crystal & symmetry & case & method & remark & result & expt. \\
\hline
(110)-oriented TaRhCoZn surface & F-43m & 4.2 Å thick & GGA-PBEsol & - & mean distance to the nearest neighbour 2.427 Å; distance between the film's outermost nuclei 2.499 Å; shortest distance between two atoms 2.339 Å & - \\
K2Ag2ZrS4 & C2 & neutral zirconium-on-silver antisite (site 1 of 2), 36 atoms per supercell, pure elements as reference & AM05 & doubtful: it includes the strain energy of another functional's geometry & formation energy -0.04 eV & - \\
Ca4AuZn & P4/mmm & (110) surface, 10.3 Å film & mTASK & doubtful & density of states within about 0.2 eV of the Fermi level 0.673 states/eV per atom & - \\
Dy2O2S & P-3m1 & - & GGA-PBEsol & - & volume 15.9 Å³ per atom & - \\
ScPt2 & Fddd & nickel-for-platinum substitution (next to 6 Pt and 6 Sc), 1 of 16 replaced & r²SCAN & - & lattice constant a 5.596 Å; lattice constant b 5.597 Å; lattice constant c 24.78 Å; mean distance from the doped site to its 12 nearest neighbours 2.835 Å; change in volume per atom -0.848 % & - \\
(110)-oriented Hf5Te4 surface & I4/m & 22.5 Å thick & rev-vdW-DF2 & doubtful: it includes the strain energy of another functional's geometry & surface energy 0.68 J/m² & - \\
FrZnI3 & Cmc21 & (010) surface, 14.7 Å film & HSEsol & - & theoretical band gap 3.98 eV & - \\
(010)-oriented double perovskite MgLa2PtO6 surface & - & 8.5 Å thick & r²SCAN & - & electron affinity 4.61 eV & - \\
ZnAlSbTe & R3m & (11-20) surface, 6.5 Å film & DFT-LDA & doubtful: it includes the strain energy of another functional's geometry & surface energy 0.63 J/m² & - \\
TaW6 & - & (10-10) film, about 10 Å thick ({541} on the underlying cubic axes) & EV93 & - & density of states within about 0.2 eV of the Fermi level 0.661 states/eV per atom & - \\
BaCoO3 & R-3m & neutral cobalt vacancy (site 2 of 2), 30 atoms per supercell, pure elements as reference & r²SCAN & - & formation energy 4.60 eV & - \\
tetragonal KN3 & - & - & PET-OMat-S (machine-learned potential) & - & formation energy -0.24 eV per atom & formation enthalpy = -0.33 kcal/mol \\
Zr2VTe6 & C2/m & - & r2SCAN+D3(BJ) & - & volume 29.1 Å³ per atom & - \\
RbLaTl2Br6 & R3 & - & DD-RSH-CAM & - & theoretical widest gap near the Fermi level 6.096 eV; theoretical gap between filled and empty levels 6.096 eV & - \\
Cs2AgTlF6 & Fm-3m & indium-for-thallium substitution, 1 of 4 replaced & GGA-PBEsol & - & theoretical widest gap near the Fermi level 1.103 eV; theoretical gap between filled and empty levels 0.561 eV & - \\
PtBi2 & P-3m1 & antimony-for-bismuth substitution, doped with 16.7% antimony & WC & - & density of states within about 0.4 eV of the Fermi level 0.554 states/eV per atom & - \\